As5 Ga3 In3 Sb1 (space group Cm, no. 8) / GGA-PBEsol / mean interatomic distance between antimony and its 4 nearest neighbouring atoms: 2.695 Å / mean interatomic distance between arsenic and its 4 nearest neighbouring atoms: 2.556 Å
Al10 As2 P5 Sb3 (space group Pm, no. 6) / GGA-PBEsol / mean interatomic distance between antimony and its 4 nearest neighbouring atoms: 2.598 Å / mean interatomic distance between phosphorus and its 4 nearest neighbouring atoms: 2.410 Å